DFT results

[TASK on r²SCAN+rVV10 geometries] short-circuited Mo(110)/Hf₀.₅Zr₀.₅O₂(001)/Mo(110) capacitor with a polar Pca2_1 film, 8 cation planes, ordered alloy, bcc Mo strained to fit the film, single-domain abrupt model, P vs cubic fluorite, top-interface electrode layer of Pt instead of Mo (remark: not checked against measurements; an electrode reconstructed; such voltages were far off in lab checks, mostly with the wrong sign): top-minus-bottom electron barrier asymmetry at D = 0, expressed as a voltage = 1.06 V
[LDA on r²SCAN+rVV10 geometries] (001)-oriented polar orthorhombic Hf₀.₅Zr₀.₅O₂ (space group Pca2_1) between short-circuited titanium-terminated TiN(111) electrodes, 8 cation planes thick, ordered alloy, rock-salt TiN strained to fit the film, abrupt single-domain model, polarization counted from cubic fluorite, with Ta in place of the metal of the electrode's first plane at its top interface (remark: not checked against measurements; such voltages were far off in lab checks, mostly with the wrong sign): top-minus-bottom electron barrier asymmetry at D = 0, expressed as a voltage = 0.42 V
[r²SCAN+rVV10] short-circuited Pt/o-Hf₀.₅Zr₀.₅O₂/Pt heterostructure (polar Pca2_1 phase, all layers (111)-oriented), 6 cation planes thick, ordered alloy, fcc Pt strained to fit the film, abrupt single-domain model, polarization counted from cubic fluorite, with 1/2 H added for each outermost cation at its top interface (remark: not checked against measurements; an electrode reconstructed; such voltages were far off in lab checks, mostly with the wrong sign): top-minus-bottom electron barrier asymmetry at D = 0, expressed as a voltage = -0.24 V